Simulation summary

scalar-relativistic PBE0 predicts that the isolated neutral H–C diatomic system (lowest state found, impact parameter b = 0, vs. E_cm) (remark: not checked against measurements) has a r_min at 1 eV of 0.745 Å, a r_min at 3 eV of 0.698 Å, a r_min at 10 eV of 0.594 Å, a r_min at 30 eV of 0.4559 Å, a r_min at 100 eV of 0.2846 Å and a r_min at 300 eV of 0.1495 Å.
r2SCAN on r2SCAN+rVV10 geometries predicts that a surface Si atom (bonded to 4 Si, and to Al of the adsorbate; 1.7 Å below the adsorbate-free surface's top heavy atom) beside intact adsorbed AlHMe2 on clean Si(100)-p(2×2) surface with asymmetric dimers (at a coverage of 0.85/nm²) (remark: at best metastable, as a reacted form is lower) has an initial-state Bader charge of Si (no core hole) of -0.75 e and a Bader charge on core-ionised Si, counting the hole's positive charge of -1.62 e.